SevenNet-0 (machine-learned potential) predicts that Ag3AsSe4 (P-43m) has a polycrystalline P-wave velocity of 2.971 km/s, a transverse sound velocity vt of the polycrystalline aggregate of 0.847 km/s and an elastic Debye temperature θD of 95.73 K. LDA gives ordered Hg0.25Mg0.75Te0.5Se0.5 (Amm2) a polycrystalline P-wave velocity of 3.603 km/s, a transverse sound velocity vt of the polycrystalline aggregate of 1.672 km/s and an elastic Debye temperature θD of 182.4 K. r²SCAN predicts that sulvanite-type Cu3VTe4 (P-43m) has a polycrystalline P-wave velocity of 3.181 km/s, a transverse sound velocity vt of the polycrystalline aggregate of 1.853 km/s and an elastic Debye temperature θD of 207.3 K. GGA-PBEsol predicts that ordered Sc2Hf0.5Zr0.5N2 (C2/m) has a polycrystalline P-wave velocity of 7.149 km/s, a transverse sound velocity vt of the polycrystalline aggregate of 4.243 km/s and an elastic Debye temperature θD of 584.0 K. PET-MAD-S 1.6+D3(BJ) (machine-learned potential) gives Cs2NaLuI6 (Fm-3m) a polycrystalline P-wave velocity of 2.407 km/s, a transverse sound velocity vt of the polycrystalline aggregate of 1.391 km/s and an elastic Debye temperature θD of 130.8 K. GGA-PBEsol predicts that CdCoCu4O6 (Pmm2) (remark: not the ground state) has a polycrystalline P-wave velocity of 4.339 km/s, a transverse sound velocity vt of the polycrystalline aggregate of 2.069 km/s and an elastic Debye temperature θD of 313.1 K. GGA-PBEsol gives Y6C2NO3 (C2/m) a polycrystalline P-wave velocity of 7.045 km/s, a transverse sound velocity vt of the polycrystalline aggregate of 4.255 km/s and an elastic Debye temperature θD of 574.0 K. GGA-PBEsol predicts that CuNiBi2In8 (I4/mmm) has a polycrystalline P-wave velocity of 3.025 km/s, a transverse sound velocity vt of the polycrystalline aggregate of 1.324 km/s and an elastic Debye temperature θD of 151.8 K.